Q: What does LAK + Boltzmann transport with a constant mean free path give for Al3 Ba3 Ga2 (P6_3/mmc) (structure optimized with r2SCAN) (remark: the same calculation in r2SCAN missed its lab check; a component's sign depends on the scattering that is assumed)?
A: The ordinary Hall coefficient R0 at 295 K in a weak field parallel to a (negative for electron-like carriers) is 9.71 ×10⁻¹⁰ m³/C, the ordinary Hall coefficient R0 in the low-field limit (T = 295 K, H ∥ c, negative for electrons) is 4.64 ×10⁻¹⁰ m³/C and the directionally averaged low-field Hall coefficient R0 at T = 295 K is 8.02 ×10⁻¹⁰ m³/C.

Task: estimate the LAK + Boltzmann transport with a constant relaxation time result for NbReSi (P-62m) (r2SCAN structure) (remark: the same calculation in r2SCAN missed its lab check on Hall coefficients for a constant mean free path; so anisotropic that a polycrystal's value can lie far from the mean).
Answer: ordinary Hall coefficient R0 at 295 K in a weak field parallel to a (negative for electron-like carriers) -4.56 ×10⁻¹⁰ m³/C, ordinary Hall coefficient R0 in the low-field limit (T = 295 K, H ∥ c, negative for electrons) -9.35 ×10⁻¹⁰ m³/C and directionally averaged low-field Hall coefficient R0 at T = 295 K -6.15 ×10⁻¹⁰ m³/C

Task: estimate the r²SCAN + Boltzmann transport with electron-phonon scattering result for Hg2 Mg1 (I4/mmm) (remark: this method missed its lab check on Hall coefficients for a constant mean free path).
Answer: ordinary Hall coefficient R0 at 295 K in a weak field parallel to a (negative for electron-like carriers) -1.35 ×10⁻¹⁰ m³/C, ordinary Hall coefficient R0 in the low-field limit (T = 295 K, H ∥ c, negative for electrons) -1.90 ×10⁻¹⁰ m³/C, directionally averaged low-field Hall coefficient R0 at T = 295 K -1.53 ×10⁻¹⁰ m³/C and phonon-limited Hall mobility at 295 K from direction-averaged transport coefficients 9.8 cm²/(V s)

Task: estimate the r²SCAN + Boltzmann transport with a constant mean free path result for Cu1 Hf4 P1 (P4/mcc) (structure optimized with r2SCAN) (remark: this method missed its lab check; the bands' parts of the mean Hall coefficient nearly cancel, so unequal scattering could change even its sign).
Answer: ordinary Hall coefficient R0 at 295 K in a weak field parallel to a (negative for electron-like carriers) 1.69 ×10⁻¹⁰ m³/C, ordinary Hall coefficient R0 in the low-field limit (T = 295 K, H ∥ c, negative for electrons) 2.03 ×10⁻¹⁰ m³/C and directionally averaged low-field Hall coefficient R0 at T = 295 K 1.80 ×10⁻¹⁰ m³/C

Q: What does r²SCAN+SOC + Boltzmann transport with a constant mean free path give for Cd1 Li2 Pb1 (F-43m) (structure optimized with r2SCAN) (remark: the same calculation in r2SCAN missed its lab check; the lattice has imaginary phonons at 295 K in one or more functionals)?
A: The 295 K ordinary Hall coeff. (low field, − for electrons, + for holes) is -42.4 ×10⁻¹⁰ m³/C.

Q: What does r²SCAN + Boltzmann transport with a constant mean free path give for Pd3As (I-4) (r2SCAN structure) (remark: this method missed its lab check; the mean Hall coefficient's sign depends on the scattering that is assumed; the bands' parts of the mean Hall coefficient nearly cancel, so unequal scattering could change even its sign; so anisotropic that a polycrystal's value can lie far from the mean)?
A: The ordinary Hall coefficient R0 at 295 K in a weak field parallel to a (negative for electron-like carriers) is 0.302 ×10⁻¹⁰ m³/C, the ordinary Hall coefficient R0 in the low-field limit (T = 295 K, H ∥ c, negative for electrons) is -5.83 ×10⁻¹⁰ m³/C and the directionally averaged low-field Hall coefficient R0 at T = 295 K is -1.74 ×10⁻¹⁰ m³/C.

Q: What does r²SCAN + Boltzmann transport with a constant relaxation time give for B4 Ca2 Rh5 (Fmmm) (crystal structure from r²SCAN, cell edges a, b, c in order of increasing length) (remark: this method missed its lab check on Hall coefficients for a constant mean free path)?
A: The ordinary Hall coefficient R0 at 295 K in a weak field parallel to a (negative for electron-like carriers) is 4.07 ×10⁻¹⁰ m³/C, the ordinary low-field Hall coefficient RH for B ∥ b at 295 K (negative for electrons) is 6.59 ×10⁻¹⁰ m³/C, the ordinary Hall coefficient R0 in the low-field limit (T = 295 K, H ∥ c, negative for electrons) is 4.91 ×10⁻¹⁰ m³/C and the directionally averaged low-field Hall coefficient R0 at T = 295 K is 5.19 ×10⁻¹⁰ m³/C.

Q: What does r²SCAN + Boltzmann transport with electron-phonon scattering give for rock salt LaS (Fm-3m) (remark: this method missed its lab check on Hall coefficients for a constant mean free path; without dispersion, so weakly bound layers or chains may lie too far apart)?
A: The 295 K ordinary Hall coeff. (low field, − for electrons, + for holes) is -2.93 ×10⁻¹⁰ m³/C and the μ_Hall (T = 295 K, e-ph scattering only) is 17 cm²/(V s).

Q: What does LAK + Boltzmann transport with a constant relaxation time give for In1 Pt1 Y1 (P-62m) (structure optimized with r2SCAN) (remark: the same calculation in r2SCAN missed its lab check on Hall coefficients for a constant mean free path; so anisotropic that a polycrystal's value can lie far from the mean)?
A: The ordinary Hall coefficient R0 at 295 K in a weak field parallel to a (negative for electron-like carriers) is 2.40 ×10⁻¹⁰ m³/C, the ordinary Hall coefficient R0 in the low-field limit (T = 295 K, H ∥ c, negative for electrons) is 14.3 ×10⁻¹⁰ m³/C and the directionally averaged low-field Hall coefficient R0 at T = 295 K is 6.37 ×10⁻¹⁰ m³/C.

Task: estimate the r²SCAN + Boltzmann transport with a constant mean free path result for Ca1 Hg3 (P6_3/mmc) (structure optimized with r2SCAN) (remark: this method missed its lab check; a component's sign depends on the scattering that is assumed).
Answer: ordinary Hall coefficient R0 at 295 K in a weak field parallel to a (negative for electron-like carriers) -2.67 ×10⁻¹⁰ m³/C, ordinary Hall coefficient R0 in the low-field limit (T = 295 K, H ∥ c, negative for electrons) 0.496 ×10⁻¹⁰ m³/C and directionally averaged low-field Hall coefficient R0 at T = 295 K -1.62 ×10⁻¹⁰ m³/C

Q: What does r²SCAN + Boltzmann transport with a constant relaxation time give for Chevrel phase CaMo6S8 (structure optimized with r2SCAN) (remark: this method missed its lab check on Hall coefficients for a constant mean free path)?
A: The ordinary Hall coefficient R0 at 295 K in a weak field parallel to a (negative for electron-like carriers) is 6.27 ×10⁻¹⁰ m³/C, the ordinary Hall coefficient R0 in the low-field limit (T = 295 K, H ∥ c, negative for electrons) is 8.07 ×10⁻¹⁰ m³/C and the directionally averaged low-field Hall coefficient R0 at T = 295 K is 6.87 ×10⁻¹⁰ m³/C.

Q: What does PBEsol + Boltzmann transport with a constant relaxation time give for Ga1 Y1 Zn1 (P6_3/mmc) (structure optimized with r2SCAN) (remark: the same calculation in r2SCAN missed its lab check on Hall coefficients for a constant mean free path; a component's sign depends on the scattering that is assumed)?
A: The ordinary Hall coefficient R0 at 295 K in a weak field parallel to a (negative for electron-like carriers) is 2.34 ×10⁻¹⁰ m³/C, the ordinary Hall coefficient R0 in the low-field limit (T = 295 K, H ∥ c, negative for electrons) is 3.82 ×10⁻¹⁰ m³/C and the directionally averaged low-field Hall coefficient R0 at T = 295 K is 2.83 ×10⁻¹⁰ m³/C.

Task: estimate the HSE06 + Boltzmann transport with a constant mean free path result for Ca4 Pd4 Si3 (C2/c) (structure optimized with r2SCAN, axes chosen so that a > c > b) (remark: the same calculation in r2SCAN missed its lab check).
Answer: directionally averaged low-field Hall coefficient R0 at T = 295 K 3.52 ×10⁻¹⁰ m³/C

Task: estimate the LAK + Boltzmann transport with a constant mean free path result for Lu1 Ni1 Pb1 (P-62m) (structure optimized with r2SCAN) (remark: the same calculation in r2SCAN missed its lab check; so anisotropic that a polycrystal's value can lie far from the mean).
Answer: ordinary Hall coefficient R0 at 295 K in a weak field parallel to a (negative for electron-like carriers) 2.12 ×10⁻¹⁰ m³/C, ordinary Hall coefficient R0 in the low-field limit (T = 295 K, H ∥ c, negative for electrons) 39.4 ×10⁻¹⁰ m³/C and directionally averaged low-field Hall coefficient R0 at T = 295 K 14.6 ×10⁻¹⁰ m³/C

Q: What does HSE06 + Boltzmann transport with a constant mean free path give for Rh1 Si1 Y1 (Pnma) (r2SCAN cell and atomic positions, with c > a > b) (remark: the same calculation in r2SCAN missed its lab check)?
A: The ordinary Hall coefficient R0 at 295 K in a weak field parallel to a (negative for electron-like carriers) is 2.44 ×10⁻¹⁰ m³/C, the ordinary low-field Hall coefficient RH for B ∥ b at 295 K (negative for electrons) is 2.33 ×10⁻¹⁰ m³/C, the ordinary Hall coefficient R0 in the low-field limit (T = 295 K, H ∥ c, negative for electrons) is -5.03 ×10⁻¹⁰ m³/C and the directionally averaged low-field Hall coefficient R0 at T = 295 K is -0.086 ×10⁻¹⁰ m³/C.

Task: estimate the r²SCAN + Boltzmann transport with a constant relaxation time result for γ-TiAl (structure optimized with r2SCAN) (remark: this method missed its lab check on Hall coefficients for a constant mean free path; a component's sign depends on the scattering that is assumed).
Answer: ordinary Hall coefficient R0 at 295 K in a weak field parallel to a (negative for electron-like carriers) -1.18 ×10⁻¹⁰ m³/C, ordinary Hall coefficient R0 in the low-field limit (T = 295 K, H ∥ c, negative for electrons) -0.509 ×10⁻¹⁰ m³/C and directionally averaged low-field Hall coefficient R0 at T = 295 K -0.954 ×10⁻¹⁰ m³/C

Q: What does HSE06 + Boltzmann transport with a constant mean free path give for Ge1 Pt1 Sc1 (Pnma) (r2SCAN cell and atomic positions, with c > a > b) (remark: the same calculation in r2SCAN missed its lab check; so anisotropic that a polycrystal's value can lie far from the mean)?
A: The ordinary Hall coefficient R0 at 295 K in a weak field parallel to a (negative for electron-like carriers) is 3.52 ×10⁻¹⁰ m³/C, the ordinary low-field Hall coefficient RH for B ∥ b at 295 K (negative for electrons) is 2.95 ×10⁻¹⁰ m³/C, the ordinary Hall coefficient R0 in the low-field limit (T = 295 K, H ∥ c, negative for electrons) is 1.64 ×10⁻¹⁰ m³/C and the directionally averaged low-field Hall coefficient R0 at T = 295 K is 2.71 ×10⁻¹⁰ m³/C.

Task: estimate the PBEsol + Boltzmann transport with a constant relaxation time result for NiP (Pbca) (r2SCAN structure, axes a < c < b) (remark: the same calculation in r2SCAN missed its lab check on Hall coefficients for a constant mean free path; the mean Hall coefficient's sign depends on the scattering that is assumed).
Answer: ordinary Hall coefficient R0 at 295 K in a weak field parallel to a (negative for electron-like carriers) 4.15 ×10⁻¹⁰ m³/C, ordinary low-field Hall coefficient RH for B ∥ b at 295 K (negative for electrons) -0.115 ×10⁻¹⁰ m³/C, ordinary Hall coefficient R0 in the low-field limit (T = 295 K, H ∥ c, negative for electrons) -8.71 ×10⁻¹⁰ m³/C and directionally averaged low-field Hall coefficient R0 at T = 295 K -1.56 ×10⁻¹⁰ m³/C

Task: estimate the r²SCAN+SOC + Boltzmann transport with a constant mean free path result for C40 TaSi2 (P6222) (r2SCAN structure) (remark: the same calculation in r2SCAN missed its lab check; the mean Hall coefficient's sign depends on the scattering that is assumed).
Answer: ordinary Hall coefficient R0 at 295 K in a weak field parallel to a (negative for electron-like carriers) 1.35 ×10⁻¹⁰ m³/C, ordinary Hall coefficient R0 in the low-field limit (T = 295 K, H ∥ c, negative for electrons) 2.74 ×10⁻¹⁰ m³/C and directionally averaged low-field Hall coefficient R0 at T = 295 K 1.82 ×10⁻¹⁰ m³/C

Task: estimate the HSE06 + Boltzmann transport with a constant mean free path result for Se1 Sn3 Zr5 (P6_3/mcm) (structure optimized with r2SCAN) (remark: the same calculation in r2SCAN missed its lab check; the mean Hall coefficient's sign depends on the scattering that is assumed; so anisotropic that a polycrystal's value can lie far from the mean).
Answer: ordinary Hall coefficient R0 at 295 K in a weak field parallel to a (negative for electron-like carriers) 3.59 ×10⁻¹⁰ m³/C, ordinary Hall coefficient R0 in the low-field limit (T = 295 K, H ∥ c, negative for electrons) -11.0 ×10⁻¹⁰ m³/C and directionally averaged low-field Hall coefficient R0 at T = 295 K -1.28 ×10⁻¹⁰ m³/C

Task: estimate the r²SCAN + Boltzmann transport with a constant relaxation time result for Cu5Sn2S7 (C2) (r2SCAN structure, axes b < c < a) (remark: this method missed its lab check on Hall coefficients for a constant mean free path).
Answer: directionally averaged low-field Hall coefficient R0 at T = 295 K 13.0 ×10⁻¹⁰ m³/C

Task: estimate the r²SCAN + Boltzmann transport with a constant relaxation time result for Ca1 Pd5 (P6/mmm) (structure optimized with r2SCAN) (remark: this method missed its lab check on Hall coefficients for a constant mean free path; the mean Hall coefficient's sign depends on the scattering that is assumed).
Answer: ordinary Hall coefficient R0 at 295 K in a weak field parallel to a (negative for electron-like carriers) -1.02 ×10⁻¹⁰ m³/C, ordinary Hall coefficient R0 in the low-field limit (T = 295 K, H ∥ c, negative for electrons) 0.130 ×10⁻¹⁰ m³/C and directionally averaged low-field Hall coefficient R0 at T = 295 K -0.636 ×10⁻¹⁰ m³/C

Q: What does r²SCAN + Boltzmann transport with a constant mean free path give for As4 Mo5 (I4/m) (structure optimized with r2SCAN) (remark: this method missed its lab check; a component's sign depends on the scattering that is assumed; the bands' parts of the mean Hall coefficient nearly cancel, so unequal scattering could change even its sign; so anisotropic that a polycrystal's value can lie far from the mean)?
A: The ordinary Hall coefficient R0 at 295 K in a weak field parallel to a (negative for electron-like carriers) is -2.38 ×10⁻¹⁰ m³/C, the ordinary Hall coefficient R0 in the low-field limit (T = 295 K, H ∥ c, negative for electrons) is 4.39 ×10⁻¹⁰ m³/C and the directionally averaged low-field Hall coefficient R0 at T = 295 K is -0.119 ×10⁻¹⁰ m³/C.

Task: estimate the LAK + Boltzmann transport with a constant relaxation time result for Ge3 I5 La6 (C2/m) (structure optimized with r2SCAN, axes chosen so that a > c > b) (remark: the same calculation in r2SCAN missed its lab check on Hall coefficients for a constant mean free path; without dispersion, so weakly bound layers or chains may lie too far apart; so anisotropic that a polycrystal's value can lie far from the mean).
Answer: directionally averaged low-field Hall coefficient R0 at T = 295 K -24.5 ×10⁻¹⁰ m³/C